{"compound": "AgZnGaSe3", "space_group": "Cm", "system": "(010) surface, 4.0 Å film", "method": "HSE06 hybrid DFT", "mean nearest-neighbour distance [angstrom]": 2.390, "vertical distance between the film's topmost and bottommost nuclei [angstrom]": 2.542, "shortest interatomic distance [angstrom]": 2.329}
{"compound": "(11-20) NiAs-type TiS surface", "system": "8.0 Å thin film", "method": "mBEEF", "workfunction [eV]": 3.83}
{"compound": "UOTe", "space_group": "P4/nmm", "system": "neutral U monovacancy, 24 atoms/cell", "method": "r2SCAN meta-GGA", "total spin moment ms of the cell [μ_B]": 10.58, "largest atomic spin magnetic moment [μ_B]": 1.784}
{"compound": "Ag6Cu", "space_group": "R-3", "method": "DFT (PBEsol)", "remark": "without LO-TO splitting", "top zone-centre optical mode [cm-1]": 177}
{"compound": "MgPb4S2Se3", "space_group": "R3m", "method": "HSE06 hybrid DFT", "V/N [A^3/atom]": 26.4}
{"compound": "Fe5Ir4", "space_group": "I4/mmm", "system": "(110) surface, 11.0 Å film", "method": "r2SCAN meta-GGA", "density of states within about 0.2 eV of the Fermi energy [states/eV per atom]": 0.934, "spin polarization ratio near the Fermi energy [%]": -5.80, "largest atomic spin magnetic moment [μ_B]": 3.162}
{"compound": "Ag2ZnGeTe4", "space_group": "I-42m", "system": "Bi substituting for Te, 1/16 substitution", "method": "HSE06 hybrid DFT", "density of states within about 0.4 eV of the Fermi energy [states/eV per atom]": 0.131}
{"compound": "post-titanite CaGe2O5", "system": "Bi substituting for Ca, 1/4 substitution", "method": "HSE06 hybrid DFT", "calculated width of the largest electronic gap close to EF [eV]": 3.415, "calculated E_LUMO − E_HOMO [eV]": 0.000}
{"compound": "AgPbI3", "space_group": "Cmc2_1", "method": "r²SCAN+D3(BJ)", "unit cell dimension a [angstrom]": 4.642, "length of lattice vector b [angstrom]": 23.03, "c [angstrom]": 7.435, "calculated density [g/cc]": 5.814, "mean nearest-neighbour distance [angstrom]": 2.896, "average spacing between neighboring layers [angstrom]": 11.52}
{"compound": "Ge3SnSiC3", "space_group": "Cm", "method": "r2SCAN meta-GGA", "V/N [A^3/atom]": 14.8}
{"compound": "La8As3PS4", "space_group": "R-3m", "system": "neutral H interstitial, 32-site supercell, all Δμ = 0 relative to the elemental phases", "method": "DFT (PBEsol)", "defect formation enthalpy ΔHf [eV]": 0.14}
{"compound": "Al5Ge", "space_group": "Cmmm", "system": "neutral Al-on-Ge antisite, 36-atom cell", "method": "DFT-LDA", "density of states within about 0.4 eV of the Fermi energy [states/eV per atom]": 0.401}
{"compound": "VIr3In2", "space_group": "P4/mmm", "method": "DFT (PBEsol)", "lowest zone-centre optic mode frequency (negative when imaginary) [cm-1]": 49.91}
{"compound": "HfPtAl", "space_group": "P31m", "system": "neutral Pt monovacancy (next to 6 Al and 3 Hf), 27-site supercell, all Δμ = 0 relative to the elemental phases", "method": "HSE06 hybrid DFT", "remark": "doubtful: it includes the strain energy of another functional's geometry", "defect formation enthalpy ΔHf [eV]": 4.04}
{"compound": "full-Heusler Co2FeSi", "system": "Ge substituting for Co, 1/16 substitution", "method": "r2SCAN meta-GGA", "ΔE_sub [eV]": 3.62}
{"compound": "Ge2TeS2", "space_group": "Cc", "system": "neutral S antisite on the Te site, 30 atoms/cell", "method": "vdW-DF-C09", "calculated width of the largest electronic gap close to EF [eV]": 1.506, "calculated E_LUMO − E_HOMO [eV]": 1.506}
{"compound": "YScSb2", "system": "(001) film, about 8 Å thick ({110} on the underlying cubic axes), with As for the outermost Sb", "method": "HSEsol", "calculated electronic band gap [eV]": 0.50}
{"compound": "Ca2RhAl", "space_group": "R3m", "method": "PET-OMAD-S (machine-learned potential)", "B0 [GPa]": 32}
{"compound": "(11-20) Sr2TeBr2 surface", "space_group": "P-3m1", "system": "7.1 Å thin film", "method": "HSE12", "calculated minimum vertical band gap [eV]": 3.316}
{"compound": "Ba2F2BrI", "space_group": "P4mm", "system": "S substituting for Br, 1 in 4", "method": "PBEsol+D3(BJ)", "remark": "doubtful: it includes the strain energy of another functional's geometry", "ΔE_sub [eV]": 3.10}
{"compound": "δ′-NbN", "space_group": "P6_3/mmc", "system": "Pt substituting for Nb, 1/18 substitution", "method": "r²SCAN+D3(BJ)-ATM", "density of states within about 0.4 eV of the Fermi energy [states/eV per atom]": 0.218}
{"compound": "Sr2NiCu3Si2", "space_group": "P3m1", "system": "neutral Si antisite on the Cu site (site 1 of 3), 32-site supercell, all Δμ = 0 relative to the elemental phases", "method": "DFT (PBEsol)", "defect formation enthalpy ΔHf [eV]": 0.19}
{"compound": "Ba2ScTaO6", "space_group": "P4/mmm", "system": "neutral native Ta interstitial, 30 atoms/cell", "method": "r2SCAN meta-GGA", "max. displacement of host atoms [angstrom]": 2.885}
{"compound": "Cs2LiPO4", "space_group": "Cmc2_1", "system": "Pt substituting for Li, 1/4 substitution", "method": "DFT (PBEsol)", "total spin moment ms of the cell [μ_B]": 1, "largest atomic spin magnetic moment [μ_B]": 0.509}
{"compound": "WPd3", "space_group": "Pmmn", "method": "DFT (PBEsol)", "V/N [A^3/atom]": 14.6}
{"compound": "VW3Se8", "space_group": "Pmm2", "system": "neutral W monovacancy (site 3 of 3), 24 atoms/cell", "method": "LDA+SOC", "density of states within about 0.4 eV of the Fermi energy [states/eV per atom]": 0.620, "largest atomic spin magnetic moment [μ_B]": 0.003}
{"compound": "Mo2SSe2Te", "space_group": "Cm", "system": "sheet, 1 layer", "method": "rVV10", "cleaving energy [J/m^2]": 0.48}
{"compound": "MgWRh6", "space_group": "P4/mmm", "system": "Mo substituting for W, 1 in 4", "method": "HSE06 hybrid DFT", "density of states within about 0.4 eV of the Fermi energy [states/eV per atom]": 0.516}
{"compound": "Ba3MoO6", "space_group": "C2/m", "method": "DFT (PBEsol)", "CBM effective mass [m₀]": 0.81}
{"compound": "ordered Mg0.5Zn0.5Sc2Se4", "space_group": "F-43m", "method": "DFT (PBEsol)", "orientationally averaged effective hole mass (harmonic average) [m₀]": 0.333, "Hill shear modulus [GPa]": 22.09, "modulus of elasticity (Hill average) [GPa]": 59.51, "Γ-point frequency of the computational cell's topmost phonon branch [cm-1]": 300.4, "excess enthalpy over a mechanical mixture of Fd-3m MgSc2Se4 and Fd-3m ZnSc2Se4 [meV atom⁻¹]": 2.332, "νH": 0.347}
{"compound": "(100) CaPt2Ga2 surface", "space_group": "I4/mmm", "system": "6.1 Å thin film", "method": "HSEsol", "workfunction [eV]": 3.90}
{"compound": "Pd2NiAg3Sn2", "space_group": "Pm", "system": "Li substituting for Pd (site 2 of 2), 1/8 substitution", "method": "HSE06 hybrid DFT", "density of states within about 0.4 eV of the Fermi energy [states/eV per atom]": 0.319}